DFT (r2SCAN) run on La3Zn2In (space group P4/mmm) finished: electric field gradient V_zz at Zn = 0.55 ×10²¹ V/m², electric field gradient asymmetry η at the zinc nucleus = 0.00, Zn quadrupolar coupling magnitude = 1.61 MHz, highest-frequency Zn NQR line = 0.483 MHz, electric field gradient V_zz at In = -8.78 ×10²¹ V/m², electric field gradient asymmetry η at the indium nucleus = 0.00
DFT (r2SCAN) run on calcium oxyapatite (Ca10O(PO4)6) finished: band gap pressure coefficient = -25.2 meV/GPa, calculated V(dE_g/dV) = 1.89 eV, calculated direct band gap deformation potential ∂E_g,dir/∂ln V = 1.90 eV, bulk modulus = 74.9 GPa
DFT (r2SCAN) run on Zr3NbZn2 (space group Cmmm) finished: mean atomic volume = 19.1 Å3/atom
r²SCAN+rVV10 run on LaRhSb (space group I41md) finished: real part ε_1 of the complex permittivity for 633 nm light = -3.7, imaginary part of the dielectric constant at a wavelength of 633 nm = 18
DFT (r2SCAN) run on NaOsO2F2 (space group P21/c) finished: hole effective mass along [001] = 0.78 m_e, hole effective mass along [010] = 6.5 m_e
DFT (r2SCAN) run on NbVS2 (space group Pnma) (remark: With all its spins parallel, the crystal lies 65 meV per spin above this order in r2SCAN, which is far less than in the model. So its spins don't follow the model, and none of these values can be relied on) finished: Θ_CW = -1230 K
DFT (r2SCAN) run on Fe2CoRh6 (space group Fmmm) finished: number of electrons in occupied 3d states per Fe atom = 6.5, barycentre of the filled part of the Fe 3d band referenced to the Fermi energy = -3.42 eV, number of electrons in occupied 3d states per Co atom = 7.6, barycentre of the filled part of the Co 3d band referenced to the Fermi energy = -2.70 eV, number of electrons in occupied 4d states per Rh atom = 8.3, barycentre of the filled part of the Rh 4d band referenced to the Fermi energy = -2.86 eV
r²SCAN+U shifted to the HSE06 gap run on PtCrSbO6 (space group P42nm) finished: E_onset (direct absorption, α = 1/μm) = 3.40 eV, calculated absorption onset relative to the band gap = 0.50 eV, E_onset (direct absorption, α = 10/μm) = 4.25 eV, direct optical absorption coefficient α at λ = 589 nm = 0.00 per μm, maximum theoretical PV efficiency for a 0.5-micrometer-thick absorber (direct absorption only) = 2.3 %
DFT (r2SCAN) run on Ru3Ir5 (space group Pmm2) finished: formation energy per atom = 0.00 eV atom⁻¹
r²SCAN shifted to the HSE06 gap run on K2TiF8 (space group C2/m) finished: refractive index at 589 nm at 10° to the c axis = 1.43, refractive index at 589 nm for light polarized along b = 1.43, index of refraction at 589 nm approximately perpendicular to the bc-plane = 1.54
DFT (r2SCAN) run on CaCuTeO5 (space group C2/c) finished: formation energy per atom = -1.61 eV atom⁻¹
r²SCAN+U+rVV10 run on RbZnTiCl6 (space group C2) finished: hole effective mass along [010] = 44 m_e
DFT (r2SCAN) run on Y2Zn3Sn (space group Fmmm) finished: mean atomic volume = 21.3 Å3/atom
DFT (r2SCAN) run on Sc2IrGa (space group Fm-3m) finished: average atomic basin volume of scandium from Bader analysis = 10.5 Å^3, average atomic basin volume of iridium from Bader analysis = 28.8 Å^3, average atomic basin volume of gallium from Bader analysis = 20.3 Å^3
r²SCAN with spin–orbit coupling run on AsOF (space group P21/c) finished: SOC-induced valence-band spin splitting = 0.00 meV, valence-band spin-splitting constant = 0.00 eV Å, conduction-band spin splitting = 0.00 meV, k-linear conduction-band spin-splitting coefficient = 0.00 eV Å
DFT (r2SCAN) run on RuZn8 (space group I4/mmm) finished: density of states at the Fermi level = 0.31 per eV per atom